r2SCAN run on Zn4Cu3 (space group I4/mmm), uniaxial [110] strain of -3% finished: cell parameter a = 2.906 Å, lattice constant c = 20.98 Å, ρ = 8.480 g/cc, mean NN distance = 2.497 Å, shortest Cu nearest-neighbour distance = 2.476 Å, maximum first-shell Cu–neighbour separation r_max = 3.074 Å